Calculated properties

DFT-r2SCAN predicts that monoclinic Hf3Ti4Sn2 (#12) has a 5d-projected local density of states at the Fermi level per eV per hafnium atom of 0.58, a 3d-projected local density of states at the Fermi level per eV per titanium atom of 0.72, a 5s-projected local density of states at the Fermi level per eV per tin atom of 0.014 and a 5p-projected local density of states at the Fermi level per eV per tin atom of 0.15.

DFT-r2SCAN gives rhombohedral Zn3Ga2Se6 (#146) a me* (DOS) of 0.18 mₑ, a CB effective density of states at 300 K of 2e+18 per cm³, an energy distance from the lowest conduction band to the next of 0.91 eV, a hole effective mass of 0.90 mₑ, an effective hole mass for density of states calculations of 2.1 mₑ and an effective density of states at the valence band edge at 300 K of 7.8e+19 per cm³.

r2SCAN+rVV10 predicts that monoclinic La3BiPO (#11) has a 11 component of the elastic stiffness tensor in Voigt notation of 84.5 GPa, a 12 component of the elastic stiffness tensor in Voigt notation of 49.6 GPa, a 13 component of the elastic stiffness tensor in Voigt notation of 26.3 GPa, a 22 component of the elastic stiffness tensor in Voigt notation of 117 GPa, a 23 component of the elastic stiffness tensor in Voigt notation of 23.8 GPa and a 33 component of the elastic stiffness tensor in Voigt notation of 103 GPa.

DFT-r2SCAN predicts that triclinic Na3LiTcO5 (#2) has a hull distance of 1 meV per atom, an E_coh of 4.35 eV per atom and a density of 3.80 g cm⁻³.